{"compound": "UCu2P2", "space_group": "No. 164", "method": "r2SCAN", "net spin moment [μB per atom]": 0.00}